{"formula": "Ca2FeF6", "sg": "Immm, #71", "xc": "r²SCAN", "formation energy per atom [eV atom⁻¹]": -3.6}
{"formula": "Ti7O10", "sg": "C2/m, #12", "xc": "r²SCAN", "formation energy per atom [eV atom⁻¹]": -3.1}
{"formula": "Hg3Te2Se", "sg": "P31", "xc": "r2SCAN+rVV10", "formation energy per atom [eV atom⁻¹]": -0.2}
{"formula": "RbCu3As3", "sg": "Pm-3n, #223", "xc": "r2SCAN+rVV10", "formation energy per atom [eV atom⁻¹]": -0.1}
{"formula": "T′-Sm2CuO4", "sg": "I4/mmm", "xc": "r²SCAN", "formation energy per atom [eV atom⁻¹]": -2.9}
{"formula": "LuPtIn", "sg": "P-62m, #189", "xc": "PBE", "formation energy per atom [eV atom⁻¹]": -1.0}
{"formula": "K2Eu2OTe2", "sg": "I4/mmm, #139", "xc": "r2SCAN+rVV10", "formation energy per atom [eV atom⁻¹]": -1.9}
{"formula": "Ni2SBr2", "sg": "P63/mmc, #194", "xc": "r2SCAN+rVV10", "formation energy per atom [eV atom⁻¹]": -0.6}
{"formula": "LiErS2", "sg": "R-3m, #166", "xc": "rev-vdW-DF2", "formation energy per atom [eV atom⁻¹]": -1.9}
{"formula": "tungsten dinitride", "sg": "Pmmn, #59", "xc": "r2SCAN+rVV10", "formation energy per atom [eV atom⁻¹]": -0.3}
{"formula": "AgVSe2", "sg": "Cm, #8", "xc": "r2SCAN+rVV10", "formation energy per atom [eV atom⁻¹]": -0.6}
{"formula": "TlFe(SO4)2", "sg": "R-3, #148", "xc": "r²SCAN", "formation energy per atom [eV atom⁻¹]": -1.5}
{"formula": "Cs2PdSb2", "sg": "Cmcm, #63", "xc": "r2SCAN+rVV10", "formation energy per atom [eV atom⁻¹]": -0.6}
{"formula": "CsFeO4", "sg": "P-1, #2", "xc": "r2SCAN+U", "formation energy per atom [eV atom⁻¹]": -1.2}
{"formula": "NaBaSF", "sg": "P4/nmm", "xc": "r²SCAN", "formation energy per atom [eV atom⁻¹]": -2.6}
{"formula": "Tl2CaF4", "sg": "Pbam, #55", "xc": "r²SCAN", "formation energy per atom [eV atom⁻¹]": -2.8}